According to HSE06, As substituting for Co in TaCo2Al (space group Fm-3m) (1 in 16) has a substitution energy of 1.8 eV.

At the SevenNet-l3i5 (machine-learned potential) level, a Fe_Cu center in tetragonal NbPd6Cu (space group P4/mmm) (1-in-4 replacement) shows a substitution energy of 0.2 eV.

At the PET-OMat-S+D3(BJ) (machine-learned potential) level, a Ti_In center (4-fold site) in orthorhombic Ba2In2O5 (1-in-8 replacement) shows a substitution energy of -4.7 eV.

According to r2SCAN, a Cr_Mn center in monoclinic Mn2Fe4PdNi5 (space group P2/m) (1-in-4 replacement) (remark: doubtful) has a substitution energy of 0.8 eV.